reaction Ti(cyclo[CCHCHCHCHCH])* → Ti* + cyclo[CCHCHCHCHCH]* on Si-terminated C54-TiSi2(111) by harmonic transition-state theory on RPBE//rev-vdW-DF2 (remark: only an estimate, as no saddle converged) → log10 of the forward rate coefficient in s⁻¹ at 200 °C 4.9, log10 of the forward rate coefficient in s⁻¹ at 300 °C 6.6, log10 of the forward rate coefficient in s⁻¹ at 400 °C 7.8, log10 of the reverse rate coefficient in s⁻¹ per surface site at 300 °C, for unit coverages of the reacting species 13.1